## cubic iridium (Fm-3m, No. 225), solute Si on the (111) surface, unreconstructed, with the B step (close-packed, with a triangular microfacet), on the vicinal (332) surface with terraces 12.5 Å wide, one Si per 8.1 Å of step, with Si as an adatom on the terrace, in an hcp hollow
DFT (PBEsol) results
vertical distance above the unrelaxed terrace plane: 1.68 Å
minimum Si-Ir distance: 2.36 Å

## hexagonal ruthenium (P6_3/mmc, No. 194), adsorbed atomic I on the (0001) surface, unreconstructed, with the B step (close-packed, with a triangular microfacet), on the vicinal (01-19) surface with terraces 10.5 Å wide on average, between A and B steps in turn, one I per 8.1 Å of step, with I in the terrace's middle, in an fcc hollow, bonded to 3 Ru of the terrace
DFT (PBEsol) results
vertical distance above the unrelaxed terrace plane: 2.13 Å
minimum I-Ru distance: 2.68 Å